Crystal  Space group  System  Functional  Density of states within about 0.4 eV of the Fermi energy [states/eV per atom]
zirconium tantalum carbide ZrTaC₂  R3̄m, #166  neutral Ta vacancy, cell size N_atoms = 28  PBE  0.254